compound  space group  system  method  remark  result
α-quartz SiO$_2$  -  C$_{\mathrm{i}}$, net spin 1 μB at charge -1 and 0 μB at charge -2  r2SCAN + one-dimensional multiphonon theory with HSE06 coupling  the repulsion is overstated; depends on where the coupling is taken; such values missed their lab check badly, and real capture can be far faster  direct NMP electron capture cross section, 300 K, charge state -1 6.5e-22 cm²
InGaZnO$_4$  P2/m, No. 10  Hf$_{\mathrm{In}}$–V$_{\mathrm{O}}$, with its cations ordered, on the In site with 6 O neighbours at a mean 2.19 Å and the O site with 3 In + 1 Zn neighbours at a mean 2.12 Å, net spin 1 μB at charge +2 and 0 μB at charge +1, in a metastable form at charge +2  r2SCAN + one-dimensional multiphonon theory with HSE06 coupling  one charge is never the lowest (negative U); the pair isn't bound at some charges; one vibration describes it poorly; from an extrapolated curve; other routes probably dominate; such values missed their lab check badly, and real capture can be far faster  direct non-radiative multiphonon capture cross-section for holes at room temperature, defect initially in charge state +1 6.8e-20 cm²
3C-GaP  -  Ru$_{\mathrm{Ga}}$, net spin 0 μB at charge +1 and 1 μB at charge 0  HSE06 + one-dimensional multiphonon theory  other routes probably dominate; such values missed their lab check badly, and real capture can be far faster  direct non-radiative multiphonon capture cross-section for holes at room temperature, defect initially in charge state 0 5.8e-21 cm²; direct non-radiative multiphonon capture cross-section for holes at 150 K, defect initially in charge state 0 9.3e-23 cm²; direct non-radiative multiphonon capture cross-section for holes at 450 K, defect initially in charge state 0 1.2e-19 cm²; hole trapping coefficient at room temperature via direct multiphonon emission, trap charge state 0 prior to capture 8.3e-14 cm³/s; thermal activation energy of σ$_p$ near 300 K, hole capture by the defect in charge state 0 0.19 eV
monoclinic HfO$_2$  P2$_1$/c, No. 14  C$_{\mathrm{O}}$, on the O site with 3 Hf neighbours at a mean 2.08 Å, net spin 0 μB at charge +2 and 1 μB at charge +1, in a metastable form at charge +2  HISS + one-dimensional multiphonon theory with HSE06 coupling  one charge is never the lowest (negative U); the spin is unsure; a lower electronic state was found; other routes probably dominate; such values missed their lab check badly, and real capture can be far faster  direct NMP electron capture cross section, 300 K, charge state +2 8.7e-22 cm²